DFT results

kesterite ZnAg$_{2}$SiS$_{4}$ was studied in PBEsol, where its hole mass (harmonic mean over directions) equals 0.916 m_e, its shear modulus (Hill average) equals 20.91 GPa, its Young's modulus (Hill average) equals 57.30 GPa, its elastic constant C11 equals 96.16 GPa and its elastic constant C12 equals 66.46 GPa.

Within rVV10, orthorhombic C$_{4}$H$_{6}$I$_{2}$N$_{2}$Zn (space group Cmcm) (remark: without LO-TO splitting) is found to have a highest zone-center phonon frequency of 3051 cm⁻¹.

Within HSE06, tetragonal CdLiBN$_{2}$ (space group I$\bar{4}$m2) (on the lattice of LiMgBN2) is found to have a mean distance to the nearest neighbour of 1.621 Å and a mean distance from the Cd site to its 4 nearest neighbours of 2.092 Å.

Sr2YFe3O9 (space group P-3m1) was studied in PBEsol, where its density of states within about 0.4 eV of the Fermi level equals 0.336 states/eV per atom, its spin polarisation near the Fermi level equals -53.93 % and its largest spin moment on one atom equals 2.663 μB.